HSE06 predicts that Hg$_5$Se$_4$S in R3m, #160 has a computed E$_g$ (with SOC) of 0.00 eV.

r2SCAN+rVV10 gives Na4PbSi2Se6 in C2 a conduction-band effective mass of 0.59 m0.

r2SCAN shifted to the HSE06 gap predicts that Na4GaCl5 in C2/m has an absorption threshold for vertical transitions at α = 1 μm⁻¹ of 4.82 eV, a computed absorption onset relative to the band gap of 0.23 eV, an absorption threshold for vertical transitions at α = 10 μm⁻¹ of 4.87 eV, a direct contribution to the absorption coefficient at 589 nm of 0.00 per μm and a theoretical maximum power conversion efficiency of a 0.5 μm thick solar cell from direct absorption of 0.0 %.

r2SCAN shifted to the HSE06 gap predicts that Pb2YTaO6 in C2/m has a refractive index at 589 nm for light polarized along b of 2.41, a n(589 nm) at 22° from c of 2.42 and a n (λ = 589 nm, E at 13° to a) of 2.47.

r2SCAN predicts that Ti$_2$TaRh$_3$ in P4/mmm, #123 has a N(E$_F$) of 1.01 per eV per atom.

r2SCAN predicts that Sr$_2$Ni$_4$ZnGe$_3$ in P$\bar{4}$m2, #115 has an absorption cross section per particle volume (C$_{abs}$/V) for a small sphere immersed in water, 400 to 700 nm of 28 μm²/μm³ and an absorption cross section per particle volume (C$_{abs}$/V) for a small sphere immersed in water, 700 to 1350 nm of 6.2 μm²/μm³.

r2SCAN+rVV10 gives Li$_2$PtI$_6$ in R$\bar{3}$, #148 a 5d orbital population per Pt atom (occupied states) of 8.7, a band center ε_5d − E$_{VBM}$ of occupied Pt states of -3.56 eV, a 5p orbital population per I atom (occupied states) of 5.3 and a band center ε_5p − E$_{VBM}$ of occupied I states of -1.76 eV.

r2SCAN+U gives Li2Ni3F8 in C2/m a 3d orbital population per Ni atom (occupied states) of 8.2, a band center ε_3d − E$_{VBM}$ of occupied Ni states of -1.78 eV, a 2p orbital population per F atom (occupied states) of 5.7 and a band center ε_2p − E$_{VBM}$ of occupied F states of -3.12 eV.

r2SCAN+rVV10 gives RbKAu$_4$As$_2$ in I$\bar{4}$, #82 an in-plane (ab) electron effective mass of 0.73 m0 and a m$_e$* along c of 0.14 m0.

r2SCAN+U gives Ba2EuPuO6 in P21/c a 5p orbital population per Ba atom (occupied states) of 5.9, a band center ε_5p − E$_{VBM}$ of occupied Ba states of -11.34 eV, a 5d orbital population per Eu atom (occupied states) of 1.3, a band center ε_5d − E$_{VBM}$ of occupied Eu states of -2.79 eV, a 4f orbital population per Eu atom (occupied states) of 6.2 and a band center ε_4f − E$_{VBM}$ of occupied Eu states of -0.90 eV.

r2SCAN+U gives Rb3Y3NpO8 in R-3m a zz component of the Rb electric-field-gradient tensor in its principal axis system of -10.3 ×10²¹ V/m², a Rb-site field-gradient asymmetry parameter of 0.53, a Rb quadrupolar coupling constant C$_Q$ (absolute value) of 33.2 MHz, a highest pure quadrupole resonance frequency of rubidium of 17.4 MHz, a zz component of the Y electric-field-gradient tensor in its principal axis system of 9.92 ×10²¹ V/m² and an Y-site field-gradient asymmetry parameter of 0.05.

r2SCAN gives Hf$_2$As$_2$TeS in Imm2, #44 a N_5d(E$_F$) of Hf in states/(eV·Hf atom) of 0.11, a N_4s(E$_F$) of As in states/(eV·As atom) of 0.001, a N_4p(E$_F$) of As in states/(eV·As atom) of 0.074, a N_5s(E$_F$) of Te in states/(eV·Te atom) of 0.001, a N_5p(E$_F$) of Te in states/(eV·Te atom) of 0.067 and a N_3p(E$_F$) of S in states/(eV·S atom) of 0.043.

r2SCAN predicts that YZrO$_3$ in C2, #5 has an elastic modulus c$_{46}$ of 0.5 GPa.

r2SCAN predicts that Sc$_5$Zn$_4$In in P4/mmm, #123 has a 3d orbital population per Sc atom (occupied states) of 2.1, a normalized first moment of the occupied Sc 3d projected density of states about E$_F$ of -1.57 eV, a 3d orbital population per Zn atom (occupied states) of 9.9, a normalized first moment of the occupied Zn 3d projected density of states about E$_F$ of -7.27 eV, a 5s orbital population per In atom (occupied states) of 1.2 and a normalized first moment of the occupied In 5s projected density of states about E$_F$ of -5.96 eV.

r2SCAN+rVV10 gives Ag2PbF6 in P-1 a conduction-band effective mass of 2.30 m0.

r2SCAN gives PrPdPb in P$\bar{6}$2m, #189 a ρλ along the worst axis of 43.3 ×10⁻¹⁶ Ω m².

r2SCAN gives PuAgGa in P$\bar{6}$m2, #187 a magnitude of the Pu spin magnetic moment with spin-orbit coupling of 4.90 μ_B and a spin contribution to the total magnetic moment with SOC of 5.30 μB per formula unit.

r2SCAN+rVV10 gives ZrGeTeSe$_3$ in Cmc2$_1$, #36 a V/N of 25.5 Å³ per atom.

r2SCAN predicts that Mg$_2$TiZn$_6$ in P6/mmm, #191 has an imaginary part of the dielectric constant due to interband transitions at 0.5 eV of 68, an imaginary part of the dielectric constant due to interband transitions at 0.75 eV of 57, an imaginary part of the dielectric constant due to interband transitions at 1 eV of 38, an imaginary part of the dielectric constant due to interband transitions at 1.25 eV of 46, an imaginary part of the dielectric constant due to interband transitions at 1.5 eV of 42 and an imaginary part of the dielectric constant due to interband transitions at 2 eV of 26.

r2SCAN+rVV10 shifted to the HSE06 gap predicts that Cs2MnSiS4 in Fddd has an absorption threshold for vertical transitions at α = 1 μm⁻¹ of 3.92 eV, a computed absorption onset relative to the band gap of 0.20 eV, an absorption threshold for vertical transitions at α = 10 μm⁻¹ of 4.91 eV, a direct contribution to the absorption coefficient at 589 nm of 0.00 per μm and a theoretical maximum power conversion efficiency of a 0.5 μm thick solar cell from direct absorption of 0.1 %.

r2SCAN predicts that Ti$_4$NbB$_6$ in Cmmm, #65 has a 3d orbital population per Ti atom (occupied states) of 2.8, a normalized first moment of the occupied Ti 3d projected density of states about E$_F$ of -1.82 eV, a 4d orbital population per Nb atom (occupied states) of 4.0, a normalized first moment of the occupied Nb 4d projected density of states about E$_F$ of -3.97 eV, a 2p orbital population per B atom (occupied states) of 2.6 and a normalized first moment of the occupied B 2p projected density of states about E$_F$ of -4.09 eV.

r2SCAN+rVV10 gives MnSbSe$_3$ in Pnma, #62 a N_3d(E$_F$) of Mn in states/(eV·Mn atom) of 0.25, a N_5s(E$_F$) of Sb in states/(eV·Sb atom) of 0.022, a N_5p(E$_F$) of Sb in states/(eV·Sb atom) of 0.056 and a N_4p(E$_F$) of Se in states/(eV·Se atom) of 0.25.

r2SCAN+rVV10 predicts that CsN$_2$F in C2/m, #12 has an energy above the ground-state hull of 76 meV atom⁻¹, an E$_{coh}$ per atom of 4.22 eV/atom and a calculated density of 3.14 g/cm³.

HSE06 gives Bi$_6$O$_8$S in R$\bar{3}$, #148 a computed energy band gap of 2.90 eV.

r2SCAN predicts that V$_3$Zn in Cmmm, #65 has a bulk modulus B$_0$ of 124 GPa.

HSE06 gives CuNbO$_3$Cl in P$\bar{1}$, #2 a maximum absolute site-projected moment within Cu spheres of 0.74 μ_B.

r2SCAN+rVV10 gives NaAs$_4$O$_6$Br in Pnma, #62 a 4s orbital population per As atom (occupied states) of 1.4, a band center ε_4s − E$_{VBM}$ of occupied As states of -7.64 eV, a 4p orbital population per As atom (occupied states) of 1.7, a band center ε_4p − E$_{VBM}$ of occupied As states of -4.55 eV, a 2p orbital population per O atom (occupied states) of 4.9 and a band center ε_2p − E$_{VBM}$ of occupied O states of -4.02 eV.

r2SCAN + spin-orbit coupling gives SnSi$_2$As$_4$ in P$\bar{4}$2m, #111 a valence-band spin splitting of 2 meV and a conduction-band spin splitting of 0.00 meV.

r2SCAN predicts that Ti$_2$PtC in R$\bar{3}$m, #166 has an average volume of titanium atoms by Bader partitioning of 8.9 Å^3, an average volume of platinum atoms by Bader partitioning of 22.2 Å^3 and an average volume of carbon atoms by Bader partitioning of 12.3 Å^3.

r2SCAN predicts that CaZn$_3$Si in Imma, #74 has a L* (CIELAB colour) of 77, a CIELAB red-green coordinate a* of 0.00, a CIELAB b* of -5 and a chroma in the CIE L*a*b* colour space of 5.

r2SCAN gives Ba$_2$Pd$_3$Sn$_5$ in Ibam, #72 a ρλ along the worst axis of 30.8 ×10⁻¹⁶ Ω m².

r2SCAN gives Sc2Cu2Sn in Cmmm an unscreened Drude plasma frequency ħω_p of 4.30 eV, a minimum unscreened plasma energy over polarizations of 3.19 eV, a lowest plasmon energy of 13.67 eV, a Q$_{LSP}$ (−ε′/ε″) at 633 nm of 0.04, a percentage of solar radiation absorbed by an opaque slab of 43 % and a visible light transmission (VLT) through a 10 nm film of 29 %.